Calculated properties

Q: What does r2SCAN meta-GGA give for Heusler InPd₂Mg?
A: The theoretical E_g is 0.0 eV.